| Formula | Symmetry | Case | Functional | Remark | Result |
|---|---|---|---|---|---|
| gas-phase reaction SiH3OC(CF3)(CHC(CF3)(O)) → SiHOC(CF3)(CHC(CF3)(O)) + H2 | - | - | ωB97M-V | this method missed its lab check on main-group barriers | ΔH‡(298 K), single step 259.5 kJ/mol; activation entropy ΔS‡ at 298 K, 1 bar, one step 0 J/(mol K) |
| bilayer of α-In2Se3-type Ga2Se3 (fourfold side down) on α-In2Se3-type Ga2Se3 (fourfold side up) midway between AcBbA BcCaB and AcBbA CaAbC stacking | - | sites lettered from the bottom, anions in capitals | LDA | not checked against measurements | ΔE_stack vs. AcBbA BcCaB 15.71 meV per unit cell; interlayer gap Δz between the interfacial atomic planes 3.237 Å |
| polar orthorhombic (Pca21) HfO2 with V on 6.25% of the cation sites and N on 3.12% of the anion sites | - | stress-free, one quasi-random Hf30V2O62N2 cell, single domain, axis 1 the long one and 3 along the polarization as counted from fluorite | LDA | not checked against measurements | elastic constant C11 371 GPa; elastic constant C22 396 GPa; elastic constant C33 384 GPa; elastic constant C23 125 GPa; elastic constant C13 106 GPa; elastic constant C12 142 GPa |
| dissociative attachment of a free electron to AlH2Br (gas phase, products AlHBr⁻ and H) | - | - | CCSD(T)//ωB97X-D3(BJ) | not checked against measurements | thermodynamic threshold energy at 0 K 1.81 eV |
| dissociative attachment of a free electron to HfF2Cl2 (gas phase, products HfF2Cl⁻ and Cl) | - | - | B2GP-PLYP-D3(BJ)//ωB97X-D3(BJ) | not checked against measurements | thermodynamic threshold energy at 0 K 4.00 eV |
| ZrO2 (polar orthorhombic, Pca2_1) co-doped with Gd on 6.25% and Ti on 3.12% of cation sites, with charge-compensating vacancies on 1.56% of the O sublattice | - | stress-free, one quasi-random Zr29Gd2TiO63 cell, uniform polarization reversal with the polar and spacer layers swapping roles | HSE06 on r2SCAN+rVV10 geometries | 4f levels left out | calculated band gap (at the transition state) 4.42 eV |
| interstitial O2 molecule in a-InGaO with In:Ga = 1:1 | - | at a site beside a void where it rests at charge 0 as a triplet O2 molecule, with O bonded to no metal, and O bonded to no metal | HISS | a learned potential made the glass; not checked against measurements, and a related check on crystals missed; one site in one model | (0/−2) charge transition level below the CBM 1.27 eV; (0/−1) charge transition level below the CBM 1.08 eV; (−1/−2) charge transition level below the CBM 1.45 eV |
| TaC(100)-supported Ru_2 cluster (bare support) | - | unreacted with the surface | PBEsol | the same calculation in r2SCAN+rVV10 missed its lab check | energy of the heaped or upright form less the flat-lying form 3.81 eV |
| layered hexagonal (held flat) GaN with Mg on 4.17% of the cation sites and Zr on 4.17% of the cation sites | - | stress-free, one quasi-random Ga44Mg2Zr2N48 cell | HSE06 on r2SCAN+rVV10 geometries | this method missed its lab check | calculated band gap (counting any defect levels) 2.68 eV |
| bare WC(0001), ending in W | - | reaction SiMe3(NMe2) → SiMe3* + NMe2* (SiMe3(NMe2) = (dimethylamino)trimethylsilane), 0.88 nm² cell | optB88-vdW//r2SCAN+rVV10 | not checked against measurements | ΔE_rxn (separated reactants → adsorbed products, surface annealed) -2.00 eV |
| a-WO3 with 4.1 OH/nm² (W native oxide model) | - | reaction [C4H9S]* + MoO2Cl2 → Cl* + [C4H9S]MoO2Cl at a full inhibitor layer of butanethiol (bound by BuSH + OH* → C4H9S* + H2O; 4.1 per nm²), less one molecule per cell,, 1.46 nm² cell, gas at 10 Pa | transition-state theory on HSE06-D3(BJ)//r2SCAN+rVV10 | not checked against measurements; from a constrained structure, not a true saddle; one patch of a glass that a learned potential made; with estimated vibrations | activation energy for reaction out of the adsorbed state from the Arrhenius equation at 400 °C 0.89 eV; common logarithm of the forward reaction rate coefficient (per second, from the adsorbed state) at 400 °C 6.6; log10 of the reaction probability per impingement at T = 400 °C -4.0 |
| bare AlN (10-10) substrate | - | Si atom (in SiH3; bonded to 3 H, and to N of the surface) of reacted SiH4 (split into SiH3 (on N) and H (on Al)), coverage 1.08 per nm² | HSE06 ΔSCF on r2SCAN+rVV10 geometries | not checked against measurements; other products may be lower | shift in Si 2p3/2 core ionisation energy relative to silicon attached to 4 H in SiH4 gas -0.77 eV |
| CH2CCH* dissociation to CH2C* and CH* on the mixed Ni/Si termination of NiSi(010) (b < a < c setting) | - | - | harmonic transition-state theory on RPBE//rev-vdW-DF2 | - | log10 of the rate constant of the forward reaction in s⁻¹ at 200 °C -3.8; log10 of the rate constant of the forward reaction in s⁻¹ at 300 °C -0.7; log10 of the rate constant of the forward reaction in s⁻¹ at 400 °C 1.4; log10(k_rev/s⁻¹) at 300 °C, per site at unit coverages -1.1 |
| decomposition SiH3N(CH3)2* → SiH2N(CH3)2* + H* over Ni-terminated δ-Ni2Si(100), indexed with b < a < c | - | - | RPBE//rev-vdW-DF2 | not checked against measurements | ΔE_rxn (species adsorbed separately) -0.50 eV |
| wurtzite Al0.75Sc0.25N with 2.08% La on the cation sublattice | - | stress-free, one quasi-random Al35Sc12LaN48 cell, single domain | r2SCAN+rVV10 | not checked against measurements | e33 2.22 C m⁻²; e31 -0.70 C m⁻²; e15 -0.34 C m⁻²; effective e31 of a clamped film -1.83 C m⁻² |
| amorphous Si3N4 with surface densities of 4.3 NH2 and 4.3 NH per nm² | - | 1,3-diisopropylimidazol-2-ylidene adsorbed, 2.33 nm² cell, gas at 10 Pa | transition-state theory on optB88-vdW//r2SCAN+rVV10 | not checked against measurements; one patch of a glass that a learned potential made; the slab has a lower form | common logarithm of the fraction of sites occupied by the intact molecule at equilibrium at 250 °C, disregarding reactions -2.0 |
| amorphous SiO2 of ordinary density, built by bond switching | - | one CO2 molecule, at one cell's lowest site, centred 2.85 Å from the nearest atom of the undisturbed glass, closest contact C to O 2.87 Å | r2SCAN on r2SCAN+rVV10 geometries | not checked against measurements; the glass is a bond-switching model | binding energy of the dissolved species in the host (free gas as zero, negative if bound) -0.17 eV |
| elementary step *Al(CH3CH(CH2)CH3)I → *Al(CH3CH(CH2)CH3) + *I on the Al termination of Al3Ta(110) | - | - | optB88-vdW//rev-vdW-DF2 | the same calculation in rev-vdW-DF2 missed its lab check; no saddle was found on the path | barrier along the proposed path, relative to the adsorbed reactant 0.35 eV |
| the reaction COH* → CO* + H* on Al/Sc-terminated Al3Sc(111) | - | - | optB88-vdW//rev-vdW-DF2 | not checked against measurements | ΔE_rxn (species adsorbed separately) -1.01 eV |
| bare rutile TiO2(110) | - | ordered monolayer of the thiol C12H26S (R-SH → RS* + H*, R = dodecyl, H* on a surface anion), 2.61 molecules per nm², 1 per cell | rev-vdW-DF2 | this kind of calculation missed its lab check; sensitive to the slab's thickness; such changes were mostly too negative | surface-dipole contribution to the work function change on coating (vacuum-level step, no band bending) -0.75 eV |
| SrF2(111) slab | - | reaction Sr* + F* + H2(g) → SrH* + HF(g) at a top Sr atom (originally bonded to 7 F), 1.29 nm² cell | RPBE//r2SCAN+rVV10 | not checked against measurements | reaction energy for uptake of the ligand 2.30 eV |
| gaseous AlH(NiPr2) | - | name: (diisopropylamido)hydridoaluminium | ωB97X-D3(BJ) | - | Hirshfeld charge on Al 0.31 e; Hirshfeld partial charge on the terminal hydrogen bound to the central aluminum -0.16 e; Hirshfeld charge on the diisopropylamido ligand -0.16 e; Hirshfeld spin on Al 0.78; Hirshfeld spin population on the terminal H atom bonded to the central Al 0.10; Hirshfeld spin population on the diisopropylamido ligand 0.11 |
| monoclinic HfO2 | P21/c | vacancy of O next to interstitial H, charge -2, spin 1/2, on the O site with 4 Hf at a mean 2.20 Å, about C1 symmetry, nucleus: H with 3 Hf at 1.96 to 2.49 Å and 1 O at 2.21 Å, part of the defect, 3.56 Å from the atom with the most spin | HSE06 | - | ¹H A-tensor principal component of least magnitude 1.00 MHz; intermediate-magnitude principal value of the ¹H hyperfine tensor 1.48 MHz; ¹H principal hyperfine coupling constant (largest in magnitude) 7.64 MHz |
| cyclo[C(CH2CH3)CH2CH2CHCH]/IrSi(011), Si-terminated (axes b < a < c) | - | - | rev-vdW-DF2 | - | q_Bader(ads) -1.23 e; Δφ on adsorption at 1.57 nm² per adsorbate -0.33 eV; ω_max of the adsorbate (harmonic) 3008 cm⁻¹ |